Calculated properties

1. Si-terminated MoSi2(10-11) slab (hexagonal bulk structure) with SiI2CH3 adsorbed: rev-vdW-DF2 (remark: the surface itself rearranges) net QTAIM charge on the adsorbate -0.21 e, work function shift on adsorption at 1 adsorbate per 1.07 nm² -0.53 eV, maximum harmonic vibrational wavenumber of the adsorbate 3031 cm^-1
2. low-density amorphous InGaZnO4 (4.75 g/cm³), Ga atom (neighbours O at 1.85, 1.85 and 1.88 Å; H at 1.64 Å; nearest metal Ga at 3.03 Å; 1.64 Å from the defect) at an O vacancy holding two H (charge +2; as one H on metal and a hydroxyl; the missing O was bonded to 1 In, 1 Ga and 1 Zn; nearest metals Ga at 1.8 Å, In at 2.1 Å, Zn at 2.6 Å, Ga at 3.1 Å and Zn at 3.8 Å): LAK ΔSCF on r²SCAN geometries (remark: not checked against measurements; a learned potential made the glass; without the cell's charged background, about 0.2 eV higher per unit of positive charge) Ga 2p core-level shift (CLS) from the mean Ga binding energy in the pristine film 1.04 eV
3. beta-gallium(III) oxide, P at the Ga position, Ga tetrahedral site, q = +2, defect density 1e20 cm⁻³, without phonon–carrier scattering, orientation-averaged: HSE06 (partly with r²SCAN force constants) + T-matrix and Boltzmann transport (remark: the same calculation in r2SCAN missed its lab check on dopants that give free carriers; the defect's scattering is probably a little low) phononic thermal conductivity kph at 200 K 20.8 W m⁻¹ K⁻¹, phononic thermal conductivity kph at 400 K 10.3 W m⁻¹ K⁻¹, phononic thermal conductivity kph at 600 K 6.96 W m⁻¹ K⁻¹
4. hydroxylated monoclinic ZrO2(-111), with 4.5 bridging OH per nm², reaction Ru(EtCp)(NC4H4) → Ru(NC4H4)* + EtCp* (Ru(EtCp)(NC4H4) = (ethylcyclopentadienyl)(pyrrolyl)ruthenium), 1.33 nm² cell: r²SCAN+rVV10 newly formed Ru-O bond length in the product 2.00 Å, newly formed C-Zr bond length in the product 2.53 Å
5. clean Si(001)-2x1 with its in-plane lattice constant changed by −1.5%, reaction P (adatom) + Si (top layer) → P (top layer) + Si (adatom) (incorporation of an adatom), surface cell area 2.29 nm²: rev-vdW-DF2//r²SCAN+rVV10 (remark: not checked against measurements) reaction energy for incorporation (negative = exothermic) -0.41 eV
6. V_O in a-In-Zn-O (In:Zn = 5:1), N = 174 atoms, sample 7: HSE06 (relaxed in HSE06) (remark: a learned potential made the glass; not checked against measurements; the RPA puts such levels lower in energy; corrected for the glass's own relaxation) (+2/0) charge transition level below the conduction band minimum, between the most stable site of each charge state -0.80 eV
7. OH-terminated amorphous HfO2 (6.7 OH nm⁻²), reaction [C6H6N]* + HfI4 → I* + [C6H6N]HfI3 at a full inhibitor layer of aniline (bound by aniline + OH* → C6H6N* + H2O; 4.2 per nm²), less one molecule per cell,, 1.19 nm² surface unit cell: r²SCAN+rVV10 (remark: not checked against measurements; one patch of a glass that a learned potential made) reaction energy including product desorption, relative to the separated reactants 0.11 eV
8. 3R-MoS2 (R3m), Cu on Mo's site: HSE06 (remark: this method missed its lab check on levels) zero-phonon line for electron capture in charge state 0 1.06 eV, Franck-Condon shift dFC for capture of an electron by a center of charge 0 0.04 eV, PL band maximum ħω_max for radiative capture of a CBM electron in charge state 0 1.02 eV, emission FWHM at 300 K for electron capture in charge state 0 0.10 eV
9. orthorhombic titanium monosilicide (Pnma), Ti self-interstitial, Ti-Ti split interstitial on the Ti site, lowest-energy configuration found: r2SCAN relaxation volume V_rel calculated with a supercell of 96 lattice sites 22.0 Å3, net atomic charge of interstitial Ti from Bader analysis 0.53 e
10. the gas-phase reaction Hf(tBu)4 → Hf(tBu)3 + tBu: ωB97M-V//PBE0-D3(BJ) (remark: not checked against measurements; the functionals disagree widely) bond dissociation enthalpy at 298 K 303.8 kJ mol⁻¹, ΔG (298 K, 1 bar) 231 kJ mol⁻¹, ΔG (500 K, 1 bar) 183 kJ mol⁻¹, ΔG (700 K, 1 bar) 138 kJ mol⁻¹
11. NH2/OH/NH-terminated amorphous Si2N2O (1.7, 3.4 and 3.4 groups/nm², respectively), band of the Si-N stretch of NH2 bonded to Si (mixed with the motion of the slab's own bonds; antisymmetric Si-N stretch of NH bonded to two Si; 3 modes per cell), 1.2 nm² supercell: rev-vdW-DF2 (remark: such values missed their lab check in r2SCAN+rVV10; one small patch, and a learned potential made the glass) intensity-weighted ⟨ν̃_harm⟩ 857 cm^-1
12. gas-phase oxidative addition of Si2H6 to RhCl(CO)2 to form Rh(SiH3)2Cl(CO)2: PW6B95-D3(BJ)//ωB97X-D3(BJ) (remark: the same calculation in ωB97M-V missed its lab check on transition metals' reaction enthalpies) ΔH_rxn at 298 K -119.2 kJ mol⁻¹